1. a free-standing (001) film of 2 cation layers cut from polar orthorhombic (Pca21) ZrO2, polar axis c, with 2 H2O taken up on each face per 27 Å² cell, faces named by its polarization as cut: HSE06 on r²SCAN+rVV10 geometries (remark: not checked against measurements; the film left that phase as it relaxed, and what it became depends on the search) surface excess energy per unit area relative to the parent crystal and gaseous H2O at 0 K, averaged over both sides -0.122 J m⁻², energy with respect to the bulk monoclinic (P21/c) phase and isolated H2O at 0 K -39.0 meV per cation
2. free-standing Hf0.5Zr0.5O2 slab (parent phase: polar orthorhombic Pca21, orientation: (011), cation layers: 10), polar axis c, Hf and Zr in alternate planes, bare: LDA on r²SCAN+rVV10 geometries (remark: not checked against measurements; includes the effect of the field from its faces' net charge; it may have no barrier to the lower form; only metastable) slab energy in excess of the bulk crystal divided by the total area of both surfaces 2.090 J m⁻², total energy relative to the bulk m-phase (P21/c) 532.3 meV per cation
3. free-standing HfO2 slab (parent phase: polar orthorhombic Pca21, orientation: (111), cation layers: 5), polar axis c, at -1.5% biaxial strain, bare: r²SCAN on r²SCAN+rVV10 geometries (remark: not checked against measurements; includes the effect of the field from its faces' net charge) surface excess energy per unit area, averaged over both sides and referenced to the equally strained crystal 1.437 J m⁻², energy above the unstrained bulk P21/c phase 479.6 meV per cation